Calculated properties

the reaction H2* → 2 H* on Al-terminated θ-CuAl2(001) precovered with 21.9 H per nm² (1.46 nm² surface supercell) was studied in RPBE//rev-vdW-DF2 (remark: not checked against measurements; a stray imaginary mode, so a lower structure may lie near; the surface itself rearranges), where its ΔE$_{rxn}$ (species adsorbed separately) equals 0.94 eV. Within HSE06 on r2SCAN geometries, an O atom (bonded to 1 In, 1 Ga and 2 Zn; 3.46 Å from the defect) at an O vacancy with one H 4.2 Å away (charge -1; as H on metal; the missing O was bonded to 2 In, 1 Ga and 1 Zn; the metals nearest to the vacant site are In at 1.6 Å, In at 2.0 Å, Zn at 2.2 Å, Ga at 3.3 Å and Ga at 3.4 Å) in InGaZnO$_4$ in the amorphous phase (remark: such values missed their lab check; a learned potential made the glass; metals trap two of the electrons, and in HSE06 such forms are almost never as stable as charge +1) is found to have a ¹⁷O quadrupolar coupling constant C_Q of -3.99 MHz. a V_O–H complex near the interface of Al$_2$O$_3$ with As-terminated In$_{0.5}$Ga$_{0.5}$As(001) (a-Al$_2$O$_3$ region, 2.8 Å from interface 1 (top face of As-terminated In$_{0.5}$Ga$_{0.5}$As(001) facing Al$_2$O$_3$)) was studied in DFT-HSE06 (remark: one site in one model; one charge is only metastable; the glass itself may hold the carrier; includes a wider rearrangement of the stack; this method missed its lab check), where its E(+1/-1) − E$_V$, with E$_V$ of In$_{0.5}$Ga$_{0.5}$As equals 0.67 eV. Within DFT-r2SCAN, a Ga atom (neighbours O at 1.82, 1.82, 1.85, 2.10 and 2.19 Å; nearest metal Ga at 2.94 Å; 2.52 Å from the defect) at interstitial H (charge +1; as a hydroxyl; nearest metals Ga at 2.5 Å, Ga at 2.5 Å, Ga at 2.6 Å, Ga at 2.8 Å and Ga at 2.8 Å) in amorphous Ga2O3 (remark: not checked against measurements; a learned potential made the glass; without the cell's charged background, about 0.2 eV higher per unit of positive charge; with the core hole its sign may differ) is found to have a Ga 1s binding energy shift in the initial-state approximation, relative to the Ga mean in the pristine film of 0.09 eV and an initial-state chemical shift of the Ga 1s XPS binding energy from the same atom's defect-free value of 0.24 eV. The complex formed by a nitrogen-on-oxygen substitution and the hydrogen interstitial in cubic indium(III) oxide (spin-polarized, total moment 1 μB at charge state +1 and 0 μB at charge state 0, not the lowest-energy structure but a metastable one at charge state +1) was studied in DFT-r2SCAN (remark: one charge is never the lowest (negative U); such barriers missed their lab check, and real ones can be far lower), where its classical barrier for electron capture at charge state +1 (configuration-coordinate diagram) equals 0.12 eV. Within transition-state theory with Eckart tunneling on PBE0-D3(BJ)//ωB97X-D3(BJ), the gas-phase abstraction Al(CH3)2Cl + CF3 → Al(CH2)(CH3)Cl + CHF3 is found to have a log10(k$_∞$/cm³ molecule⁻¹ s⁻¹) at 100 °C of -17.9, a log10(k$_∞$/cm³ molecule⁻¹ s⁻¹) at 200 °C of -17.3, a log10(k$_∞$/cm³ molecule⁻¹ s⁻¹) at 300 °C of -16.9 and a log10(k$_∞$/cm³ molecule⁻¹ s⁻¹) at 400 °C of -16.5. Within LAK on r2SCAN geometries, a Zn atom (bonded to 4 O; 3.23 Å from the defect) at an O vacancy (charge +2; the missing O was bonded to 1 In and 2 Zn; nearest metals Zn at 2.0 Å, Zn at 2.1 Å, In at 2.3 Å, Zn at 3.2 Å and In at 3.6 Å) in a-InZnO (In:Zn = 5:1) (remark: such values missed their lab check; a learned potential made the glass) is found to have a ⁶⁷Zn quadrupole coupling C_Q (eQV_zz/h) of 13.5 MHz. Within ωB97X-D3(BJ), the gas-phase ligand exchange SiH3N(CH3)2 + SiH(CH3)3 → SiH4 + Si(CH3)3(N(CH3)2) is found to have a ΔS$_r$(T = 298 K, P = 1 bar) of -22.3 J/(mol K) and a zero-point energy correction to the reaction enthalpy of -4.5 kJ mol⁻¹. The band of the scissor of CH2 bonded to C and three Ru (2 modes per cell) at the reacting site after the step ZnEt* → Zn* + Et* (earlier: ZnEt2 dissociates at its bond to Et) on uncovered (0001) face of ruthenium (1.0 nm² supercell) was studied in rev-vdW-DF2 (remark: such values missed their lab check in r2SCAN+rVV10; the product may have lower forms), where its intensity-weighted mean harmonic frequency equals 1152 1/cm. Randomly placed V atoms on Si sites in V$_3$Si (trivanadium silicide) [Pm$\bar{3}$n, cubic] (defect-to-lattice-site ratio 6.2:100, corresponding to 25% of the silicon positions) was studied in DFT-PBEsol, where its ρ equals 6.13 g/cm^3 and its volume dilatation referred to a perfect lattice of as many sites (uncertain by no less than 0.5 percentage points) equals 0.7 %. A Zn atom (bonded to 4 O; 2.71 Å from the defect) at interstitial H (charge +1; as a hydroxyl; nearest metals In at 2.7 Å, Zn at 2.7 Å, Zn at 2.8 Å, In at 2.8 Å and In at 2.9 Å) in amorphous InGaZnO_x (In/Ga/Zn molar ratio 4/1/1) was studied in DFT-r2SCAN (remark: such values missed their lab check; a learned potential made the glass), where its ⁶⁷Zn quadrupole coupling C_Q (eQV_zz/h) equals -26.7 MHz and its asymmetry η$_Q$ of the quadrupole coupling tensor equals 0.40. F(ads) on RhAl(110) with Al/Rh termination and 3.0 Cl(ads) per nm² already present (1.01 nm² surface supercell) was studied in rev-vdW-DF2 (remark: this method missed its lab check on clean surfaces), where its E$_{ad}$ (negative = bound) equals -4.87 eV and its change in E$_{ads}$ with respect to the pristine surface (positive = less strongly bound) equals -0.15 eV.